formula, case, functional, remark, ¹⁷O quadrupole coupling C_Q (eQV_zz/h) [MHz], quadrupolar asymmetry parameter ηQ
a-InGaZnO4 (cooling rate 270 K/ps), "O atom (bonded to 2 In and 1 Ga; 3.46 Å from the defect) at an O vacancy holding one H (charge -1; as H on metal; the missing O was bonded to 1 In and 3 Zn; nearest metals In at 1.6 Å, In at 1.8 Å, Zn at 2.0 Å, Zn at 3.6 Å and In at 3.9 Å)", r²SCAN, "such values missed their lab check; a learned potential made the glass; metals trap two of the electrons, and in HSE06 such forms are almost never as stable as charge +1; includes a lasting rearrangement of the glass", 4.62, 0.49